compound	symmetry	system	experiment	method	result
Mg2ZnBeTe4	I-4	-	-	HSE06	volume 29 Å³ per atom
Ba2CdTi2O7	P-421m	-	-	HSE06	calculated band gap 5.2 eV
Hf2Te	P4/nmm	-	-	r2SCAN+D3	shear modulus 40 GPa; Young's modulus 94 GPa
triclinic manganese titanium oxide (MnTi3O7)	P-1, #2	-	-	r²SCAN	overpotential of oxygen evolution 1.08 V; free energy of the step from OH to O 1.02 eV; free energy of adsorbed OH -0.50 eV; distance from 1.6 eV of the free energy of the step from OH to O 0.58 eV
tetragonal Mg2CuIn8 intermetallic	P4/mmm, #123	(112) slab	-	r²SCAN	work function 3.9 eV
rhombohedral SiPCl	R3m, #160	-	-	r2SCAN+rVV10	density 2.32 g/cm³; energy above competing phases 17 meV/atom; cohesive energy 3.93 eV/atom
orthorhombic SnSi2O5	Pnna, #52	-	-	HSE06	net magnetic moment 0.0 μB per atom
triclinic Sr3La5Mn4Ta4O24	P1, #1	(111) slab	-	r²SCAN	surface energy 0.9 J/m²
orthorhombic yttrium palladium nitride (Y2PdN)	Cmcm, #63	(130) slab	-	LDA	surface energy 1.3 J/m²
tetragonal KNaTh2Mg4P4N2	P4mm, #99	-	-	HSE06	calculated least direct gap 2.05 eV
tetragonal InGa14Sb3As12	I-4, #82	-	-	r2SCAN+rVV10	volume 24 Å³ per atom
monoclinic Zr2TeO6	P2_1/c, #14	-	-	r²SCAN	density 5.87 g/cm³; energy above competing phases 25 meV/atom; cohesive energy 6.24 eV/atom
orthorhombic gallium aluminum nitride (Ga2AlN3)	Cmc2_1, #36	(110) slab	-	r2SCAN+rVV10	surface energy 2.3 J/m²
rhombohedral ordered In0.2Ga0.8Sb	R3m, #160	-	-	r2SCAN+rVV10	volume 30 Å³ per atom
orthorhombic BaSiO3	P2_12_12_1, #19	-	density = 4.399 g/cm³ (orthorhombic, 298 K)	r²SCAN	density 4.41 g/cm³; energy above competing phases 15 meV/atom; cohesive energy 6.27 eV/atom
Ge3SiO8	Cmmm	-	-	r²SCAN	density 5.81 g/cm³; energy above competing phases 50 meV/atom; cohesive energy 5.32 eV/atom